1. MnBi₂S₄ (space group No. 166), two-dimensional crystal, thickness 1 layer: DFT-LDA CBM depth below vacuum 4.94 eV
2. diamond-cubic Ge (space group Fd-3m), (110) surface, 8.0 Å film, hydrogen-capped: DFT (PBE) CBM depth below vacuum 3.58 eV
3. HfGeO₄ (space group No. 65), (010)-oriented surface, 6.7 Å slab: HSE06@PBE CBM depth below vacuum 5.14 eV
4. ordered Ge₀.₅Si₀.₅O₂ (space group No. 20), (110)-oriented surface, 10.2 Å slab: HSE06@PBE CBM depth below vacuum 3.90 eV